Computed values

At the Boltzmann equation in the hybrid HSE06 level, In<sub>6</sub>IrO<sub>12</sub> (R-3) (temperature: 300) shows a mean width of the phonons, as a share of their frequency, at 300 K by the Boltzmann equation in HSE06 of 3.39 % and a share of the lattice thermal conductivity that is tunnelling between modes at 300 K by the Boltzmann equation in HSE06 of 16.25 %. At the r²SCAN level, NbIrSi (Pnma) shows a density of 11.72 g/cm³, an energy above competing phases of -209 meV/atom, a cohesive energy of 7.01 eV/atom and a states at Fermi level of 0.19 per eV per atom. At the r²SCAN level, Ag2BeGeS4 (I-4) shows a density of 4.47 g/cm³, an energy above competing phases of -2 meV/atom and a cohesive energy of 3.69 eV/atom. At the r2SCAN+U level, CaGaTi(PO4)3 (R3c) (temperature: 300) shows a lattice thermal conductivity along c at 300 K by the Boltzmann equation in r2SCAN+U of 1.70 W/(m K).